Calculated properties

FeCo4 (I4/m), (100) surface
functional: r2SCAN
work function φ: 4.3 eV

NSc2Zr (Immm, no. 71), (105) surface plane
functional: r2SCAN
work function φ: 2.9 eV

ZnAl3 (Pm-3m), (210) surface
functional: r2SCAN
work function φ: 4.3 eV

AlTc2 (I4/mmm, no. 139), (103) surface plane
functional: r2SCAN
work function φ: 4.9 eV

Th5Tc3 (P63/mcm), (10-11) surface
functional: PBEsol
work function φ: 3.1 eV

D022 hafnium trialuminide, (112) surface plane
functional: r2SCAN
work function φ: 4.1 eV

LaIr2In7 (I4/mmm), (103) surface
functional: r2SCAN
work function φ: 3.4 eV

AuInZr (F-43m, no. 216), (210) surface plane
functional: r2SCAN
work function φ: 4.0 eV

NaS3Sn2 (Immm, no. 71), (110) surface plane
functional: RPBE
work function φ: 3.9 eV

Ge2HfRh3 (P6_3/mmc, no. 194), (10-14) surface plane
functional: r2SCAN
work function φ: 4.4 eV

L12 Pd3Sn, (221) surface plane
functional: r2SCAN
work function φ: 4.5 eV

Ge2NiZr (P4/nmm, no. 129), (001) surface plane
functional: r2SCAN
work function φ: 4.4 eV

ZrNiBC (P4/nmm), (001) surface, no spin
functional: r2SCAN
work function φ: 4.0 eV

Y2GeO2 (I4/mmm), (101) surface
functional: r2SCAN
work function φ: 3.1 eV

Au3K2 (Immm, no. 71), (001) surface plane
functional: r2SCAN
work function φ: 1.6 eV

Al2Au2Th (P4/nmm, no. 129), (103) surface plane
functional: r2SCAN
work function φ: 4.1 eV